{"compound": "MnCuZn6", "space_group": "P4/mmm, no. 123", "system": "point defect Cr_Mn, sublattice concentration 1/4", "method": "MACE-MPA-0 (machine-learned potential)", "remark": "doubtful: it relaxed to a cell whose proportions differ from the given one's by over 8%", "substitution energy [eV]": 0.42}
{"compound": "nickel tantalate (NiTa2O6)", "space_group": "P42/mnm, no. 136", "system": "substitutional vanadium on the Ta site, sublattice concentration 1/8", "method": "PBEsol+DMFT", "largest lasting moment of a d shell in the paramagnet [μB]": 1.852, "largest instantaneous moment of a d shell [μB]": 1.896}
{"compound": "Sc2FeRu3C2P2", "space_group": "Cm, no. 8", "method": "PET-OMat-S (machine-learned potential)", "volume [Å³/atom]": 13.4}
{"compound": "CsUO3Br", "space_group": "P21/m, no. 11", "method": "MACE-MPA-0 (machine-learned potential)", "elastic Debye temperature [K]": 162.4}
{"compound": "TaMoS4", "space_group": "Pc", "system": "sheet, 2 layers", "method": "HSE06+D3(BJ)", "density of states within about 0.2 eV of the Fermi level [states/eV per atom]": 0.338}
{"compound": "Ti5Ge2Bi", "space_group": "Fmmm", "method": "r2SCAN", "density of states within about 0.4 eV of the Fermi level [states/eV per atom]": 0.966}
{"compound": "MoCr4", "space_group": "I4/m, no. 87", "system": "point defect V_Cr[0], Mo-rich case, periodic cell with 25 atoms", "method": "BEEF-vdW", "remark": "doubtful: it includes the strain energy of another functional's geometry", "formation energy [eV]": 2.65}
{"compound": "Ca3Ni7Si2", "space_group": "R-3m, no. 166", "method": "MACE-MPA-0 (machine-learned potential)", "shear modulus (Hill average) [GPa]": 42.26, "Young's modulus (Hill average) [GPa]": 109.3, "elastic constant C11 [GPa]": 139.1, "elastic constant C12 [GPa]": 54.40, "elastic constant C13 [GPa]": 60.39, "elastic constant C33 [GPa]": 170.2}
{"compound": "SrTa4O11", "space_group": "P6322, no. 182", "method": "SCAN0", "theoretical widest gap near the Fermi level [eV]": 6.102, "theoretical gap between filled and empty levels [eV]": 6.102}
{"compound": "MgTaRu2", "space_group": "Fm-3m, no. 225", "method": "r²SCAN+rVV10", "theoretical band gap [eV]": 0.00}
{"compound": "HfInN2", "space_group": "P4/nmm, no. 129", "method": "PET-MAD-S 1.6 (machine-learned potential)", "volume [Å³/atom]": 12.3}
{"compound": "Au2Cu2Sn3Bi(11-20)", "space_group": "P3m1, no. 156", "system": "d_slab = 4.3 Å", "method": "r2SCAN", "work function [eV]": 4.45}
{"compound": "Sc4Ag2CuAl", "space_group": "R-3m, no. 166", "method": "HSE12s", "density of states within about 0.4 eV of the Fermi level [states/eV per atom]": 0.579}
{"compound": "Cu2Fe2Co2SnGe3", "space_group": "Pmm2", "method": "PBEsol", "magnetic moment [μB/atom]": 0.14}
{"compound": "Rb4Hg2O", "space_group": "C2/m", "method": "PBEsol", "formation energy [eV/atom]": -0.51}
{"compound": "NbSn5", "space_group": "Pmma, no. 51", "method": "r2SCAN", "density of states within about 0.4 eV of the Fermi level [states/eV per atom]": 0.431}
{"compound": "HfZrS4", "space_group": "P2/m", "method": "TPSSh", "remark": "doubtful: the step to a band edge, which was taken from another method's bands, may not hold here", "theoretical band gap [eV]": 1.59}
{"compound": "Fe5Si3", "space_group": "P63/mcm, no. 193", "system": "point defect Rh_Si, 8.33% Rh substitution", "method": "r2SCAN", "lattice constant a [Å]": 6.771, "lattice constant c [Å]": 4.662, "mean distance from the doped site to its 11 nearest neighbours [Å]": 2.545, "change in volume per atom [%]": 2.516}
{"compound": "ZnAs2F12", "space_group": "P-1", "system": "Br substituting for F (site 6 of 6), 1 in 36", "method": "rVV10", "substitution energy [eV]": 2.42}
{"compound": "Ru2PtNi", "space_group": "R3m, no. 160", "method": "SevenNet-0 (machine-learned potential)", "bulk modulus [GPa]": 294}
{"compound": "Zr10Ga3Bi3", "space_group": "P-62m, no. 189", "system": "point defect Ta_Zr (next to 3 Bi, 3 Ga and 2 Zr), 10% Ta substitution", "method": "TM", "density of states within about 0.4 eV of the Fermi level [states/eV per atom]": 0.644}
{"compound": "layered antiperovskite Li7O2Br3", "space_group": "I4/mmm, no. 139", "method": "B1WC", "theoretical widest gap near the Fermi level [eV]": 5.748, "theoretical gap between filled and empty levels [eV]": 5.748}
{"compound": "RhCo4Ga5(110)", "space_group": "P4/mmm, no. 123", "system": "d_slab = 8.2 Å", "method": "r2SCAN", "remark": "doubtful", "density of states within about 0.2 eV of the Fermi level [states/eV per atom]": 0.441, "spin polarisation near the Fermi level [%]": -7.82, "largest spin moment on one atom [μB]": 1.389}
{"compound": "BeHg4Te5", "space_group": "Cm, no. 8", "method": "r²SCAN+D4", "remark": "doubtful: the gap is so narrow that the bands may be crossed or inverted", "theoretical band gap [eV]": 0.13}